| Crystal | Space group | System | Method | Remark | Highest Γ-point phonon frequency [cm^-1] |
|---|---|---|---|---|---|
| LaSc2Ga2 | I4/mmm, #139 | - | SG4 | without LO-TO splitting | 239 |
| Ga2Al2As3Sb | Amm2 | - | r2SCAN | without LO-TO splitting | 360 |
| In4As3Bi | P-43m, #215 | - | r2SCAN | without LO-TO splitting | 197 |
| wolframite-type gallium tantalate | P2/c, #13 | - | MACE-MPA-0 (machine-learned potential) | without LO-TO splitting | 796 |
| Rb2LiTlI4 | P2/m, #10 | - | PBEsol | without LO-TO splitting | 144 |
| KLiHgF6 | P312, #149 | - | PBEsol | without LO-TO splitting | 452 |
| Lu2SiSe | R-3m, #166 | - | PET-OMAD-S (machine-learned potential) | without LO-TO splitting | 296 |
| NiSn | P6/mmm | - | PBEsol | without LO-TO splitting | 256 |
| ZnBiI | Cmcm, #63 | under uniaxial strain of +1.6% in the [001] direction | rVV10 | without LO-TO splitting | 176 |
| NaZr2BiTe2 | R-3m, #166 | - | PBEsol | without LO-TO splitting | 196 |
| Ag2InAlO2Se2 | P1, #1 | - | PBEsol | doubtful: it relaxed to a cell whose proportions differ from the given one's by over 8%; without LO-TO splitting | 750 |
| Rh2Sn3Pb | Fmm2, #42 | pressure: 3 GPa | PBEsol | without LO-TO splitting | 233 |
| CaPdAuGa2 | I-4m2, #119 | - | PET-OMat-S (machine-learned potential) | without LO-TO splitting | 209 |
| Zn3MoN4 | Pmn21, #31 | -2% (001) biaxial strain | PBEsol | without LO-TO splitting | 849 |
| Ir2C | Pnnm, #58 | - | PBEsol | without LO-TO splitting | 660 |
| Be2GeSiP4 | I-4 | - | r2SCAN | without LO-TO splitting | 601 |
| Pb2MgSnSe4 | P2/m, #10 | under uniaxial strain of +1.5% in the [010] direction | r2SCAN | without LO-TO splitting | 178 |
| MgNiAl2 | Cmcm | - | r2SCAN | without LO-TO splitting | 348 |
| KTlO2 | R3m, #160 | - | PBEsol | without LO-TO splitting | 418 |
| ZrMnCoGe | F-43m, #216 | +1.5% (001) biaxial strain | SevenNet-0 (machine-learned potential) | without LO-TO splitting | 213 |
| SrAuAs | P-6m2, #187 | - | PBEsol | without LO-TO splitting | 167 |
| KTlS3 | Cmc21, #36 | - | r2SCAN | without LO-TO splitting | 460 |
| Sr2PdCu | R3m, #160 | - | r2SCAN | without LO-TO splitting | 192 |
| MnGa | P213 | - | r2SCAN | without LO-TO splitting | 249 |
| Na2MgSiSe4 | I-42m, #121 | lattice parameters set to Na2CdSiSe4 values | N12 | without LO-TO splitting | 414 |
| In2Ga2NAs3 | R3m, #160 | - | PBEsol | without LO-TO splitting | 503 |
| Cs2HgSe | Fm-3m, #225 | - | PBEsol | without LO-TO splitting | 80 |
| KTlBa2Br6 | R3, #146 | - | rev-vdW-DF2 | without LO-TO splitting | 127 |
| CsCl-type LaAg | Pm-3m, #221 | - | PBEsol | without LO-TO splitting | 103 |
| PdV2O6 | C2/m, #12 | - | PBEsol | without LO-TO splitting | 982 |
| Cd2Mg4S5Se | R3m, #160 | - | PBE0 | without LO-TO splitting | 397 |
| RaSrBr4 | R-3m, #166 | +3% (0001) biaxial strain | r2SCAN | without LO-TO splitting | 126 |